Relaxed structures from a DFT study of Cu at the Σ5 (310)[001] symmetric tilt grain boundary in bcc Ta

They can include metastable forms and reference structures, such as a clean host or a free molecule. Learned potentials proposed many of the starting structures, and made any amorphous part.

A slab (CuTa152, net moment 0.9 μB), relaxed in r2SCAN with the first 24 atoms held:
153
Lattice="9.9145 0 0 -3.3048 10.4508 0 0 0 38.6" pbc="T T F"
Ta 3.282 4.238 17.803
Ta -0.467 4.982 17.841
Ta 1.629 9.464 17.803
Ta -2.119 10.208 17.841
Ta 0.947 2.612 18.764
Ta -0.705 7.838 18.764
Ta 3.464 1.256 19.032
Ta 8.037 2.838 19.034
Ta 1.811 6.482 19.032
Ta 6.385 8.064 19.034
Ta 6.165 0.733 19.792
Ta 5.338 3.345 19.808
Ta 4.513 5.958 19.792
Ta 3.685 8.571 19.808
Ta 8.867 0.224 20.561
Ta 2.639 3.868 20.572
Ta 7.214 5.449 20.561
Ta 0.987 9.093 20.572
Ta 0.122 5.22 20.834
Ta -1.531 10.446 20.834
Ta 4.119 1.629 21.799
Ta 0.365 2.369 21.759
Ta 2.466 6.854 21.799
Ta -1.287 7.594 21.759
Ta 2.978 1.938 6.492
Ta 6.051 1.915 6.511
Ta 4.398 7.14 6.511
Ta 1.326 7.164 6.492
Ta 2.842 5.011 7.305
Ta -0.446 5.158 7.315
Ta 1.189 10.237 7.305
Ta -2.099 10.384 7.315
Ta 6.191 5.049 7.372
Ta 4.539 10.274 7.372
Ta 7.87 2.914 8.23
Ta 6.217 8.139 8.23
Ta 1.173 2.903 8.27
Ta -0.479 8.129 8.27
Ta 4.516 2.924 8.396
Ta 2.863 8.149 8.396
Ta 2.853 0.811 9.342
Ta 9.486 0.798 9.343
Ta 1.201 6.036 9.342
Ta 7.834 6.023 9.343
Ta 6.196 0.844 9.356
Ta 4.543 6.069 9.356
Ta -0.427 3.951 10.369
Ta 2.861 3.96 10.419
Ta 6.196 3.969 10.393
Ta -2.079 9.176 10.369
Ta 1.208 9.185 10.419
Ta 4.544 9.194 10.393
Ta 1.222 1.852 11.44
Ta -0.431 7.077 11.44
Ta 4.522 1.857 11.475
Ta 7.836 1.866 11.464
Ta 2.87 7.082 11.475
Ta 6.184 7.092 11.464
Ta 1.204 4.972 12.487
Ta 4.547 4.987 12.497
Ta 7.835 4.982 12.51
Ta -0.449 10.197 12.487
Ta 2.895 10.212 12.497
Ta 6.182 10.207 12.51
Ta -0.431 2.892 13.543
Ta 2.843 2.865 13.53
Ta 6.195 2.901 13.543
Ta -2.084 8.117 13.543
Ta 1.191 8.091 13.53
Ta 4.543 8.126 13.543
Ta 4.587 0.765 14.546
Ta 2.935 5.991 14.546
Ta 1.188 0.757 14.562
Ta -0.465 5.982 14.562
Ta 7.83 0.83 14.652
Ta 6.178 6.056 14.652
Ta 4.607 3.941 15.507
Ta 2.954 9.166 15.508
Ta 1.225 3.933 15.668
Ta 7.797 3.907 15.696
Ta 6.144 9.132 15.696
Ta -0.428 9.158 15.668
Ta 2.913 1.725 16.49
Ta 1.261 6.95 16.49
Ta -0.472 1.852 16.626
Ta -2.124 7.077 16.626
Ta 5.921 1.941 17.059
Ta 4.269 7.166 17.059
Ta 6.279 5.026 17.746
Ta 4.626 10.252 17.746
Ta 7.114 2.417 21.85
Ta 5.461 7.642 21.849
Ta 5.104 4.555 22.541
Ta 3.452 9.782 22.539
Ta -1.292 4.475 22.978
Ta -2.946 9.698 22.977
Ta 2.092 4.341 23.109
Ta 0.44 9.566 23.107
Ta 2.059 1.326 23.933
Ta 8.63 1.303 23.901
Ta 0.406 6.55 23.937
Ta 6.976 6.528 23.901
Ta 5.442 1.326 24.102
Ta 3.79 6.552 24.099
Ta 0.372 3.378 25.048
Ta 7.012 3.449 24.957
Ta -1.283 8.603 25.045
Ta 5.36 8.673 24.958
Ta 3.759 3.381 25.055
Ta 2.111 8.605 25.05
Ta 0.4 0.293 26.051
Ta 3.675 0.251 26.074
Ta 7.033 0.285 26.059
Ta -1.251 5.513 26.051
Ta 2.027 5.476 26.08
Ta 5.375 5.509 26.06
Ta 2.046 2.366 27.102
Ta 5.369 2.371 27.074
Ta 8.666 2.38 27.093
Ta 0.398 7.588 27.097
Ta 3.719 7.592 27.081
Ta 7.009 7.598 27.093
Ta 3.702 4.479 28.147
Ta 7.013 4.486 28.128
Ta -1.253 9.686 28.147
Ta 2.052 9.7 28.136
Ta 5.363 9.7 28.125
Ta 0.403 4.461 28.164
Ta 0.402 1.323 29.245
Ta 3.718 1.346 29.219
Ta 7.002 1.359 29.221
Ta 2.05 6.545 29.241
Ta -1.256 6.555 29.232
Ta 5.37 6.571 29.237
Ta 5.361 3.444 30.216
Ta 0.413 8.637 30.231
Ta 3.694 8.643 30.216
Ta 7.013 8.642 30.241
Ta 2.042 3.425 30.276
Ta 8.672 3.43 30.272
Ta 2.176 0.357 31.291
Ta 5.359 0.373 31.298
Ta 8.537 0.362 31.293
Ta 0.407 5.56 31.327
Ta 3.705 5.575 31.304
Ta 7.002 5.604 31.302
Ta 0.398 2.293 32.116
Ta 3.74 2.493 32.12
Ta 6.98 2.5 32.116
Ta -1.236 7.672 32.127
Ta 2.059 7.676 32.099
Ta 5.341 7.698 32.127
Cu -2.905 9.795 32.87
